DFT results

Calculations on β-Ge3N4 [P63/m] with r2SCAN meta-GGA yield a depth of the hole polaron level of 0.90 eV and a hole self-trapping energy of 0.286 eV.